Simulation summary

r2SCAN run on Ba₃Y₂F₁₂ [P4/mbm, tetragonal], (2 0 1) face finished: ionization energy = 8.3 eV
r2SCAN run on La₈BiSc₇O₂₄ [P-1, triclinic], (0 2 -3) face finished: ionization energy = 5.2 eV